DFT results

According to r2SCAN, Y2Zn5Al3 (space group Ibam, No. 72) has a volume per atom of 18.2 Å³ per atom.
According to r2SCAN, Ba2Pt6CuSi (space group R-3m, No. 166) has a volume per atom of 20.8 Å³ per atom.
At the r2SCAN level, SrY2Rh9 (space group R-3m, No. 166) shows a volume per atom of 17.4 Å³ per atom.
According to r2SCAN, CaAlTeO6 (space group P-31c, No. 163) has a volume per atom of 12.3 Å³ per atom.
According to r2SCAN, Sr2ZrSnO6 (space group Fm-3m) has a volume per atom of 13.8 Å³ per atom.
At the r2SCAN level, BaRhGe (space group P2_1/c, No. 14) shows a volume per atom of 27.0 Å³ per atom.
At the r2SCAN level, Ca3Mg2Zn (space group Cmcm) shows a volume per atom of 29.6 Å³ per atom.
At the r2SCAN+rVV10 level, La4GeP2S (space group P2/m, No. 10) shows a volume per atom of 27.8 Å³ per atom.